{"formula": "Zr₄SnC₂Sb", "sg": "P6̄m2, No. 187", "xc": "DFT-r2SCAN", "volume [Å³/atom]": 18.1}
{"formula": "Ti2Ni3", "sg": "C2/m", "xc": "PET-OMat-S (machine-learned potential)", "volume [Å³/atom]": 12.8}
{"formula": "BaNiZnAs₂", "sg": "I4̄m2, No. 119", "xc": "DFT-r2SCAN", "volume [Å³/atom]": 21.2}
{"formula": "ordered InAs₀.₃₇₅Sb₀.₆₂₅", "sg": "Cm, No. 8", "xc": "DFT-r2SCAN", "volume [Å³/atom]": 32.7}
{"formula": "Sr₄Bi₂S", "sg": "I4/mmm, No. 139", "xc": "DFT-r2SCAN", "volume [Å³/atom]": 38.0}
{"formula": "Ge7C", "sg": "P-43m", "xc": "DFT-PBEsol", "volume [Å³/atom]": 19.8}
{"formula": "HfNbMn₂", "sg": "P4/mmm, No. 123", "xc": "DFT-r2SCAN", "volume [Å³/atom]": 14.8}
{"formula": "Ag₂InSbSe₄", "sg": "Aem2, No. 39", "xc": "DFT-HSE06", "volume [Å³/atom]": 28.9}
{"formula": "Nb₂RhAl₃", "sg": "P6₃/mmc, No. 194", "xc": "DFT (LDA)", "volume [Å³/atom]": 15.0}
{"formula": "TaNi6Cu5", "sg": "P2/m", "xc": "DFT-r2SCAN", "volume [Å³/atom]": 11.4}
{"formula": "ordered Bi₂S₀.₅Se₂.₅", "sg": "Cm, No. 8", "xc": "rev-vdW-DF2", "volume [Å³/atom]": 28.5}
{"formula": "InAl4N4Sb", "sg": "I-4", "xc": "PET-MAD-S 1.6 (machine-learned potential)", "volume [Å³/atom]": 14.0}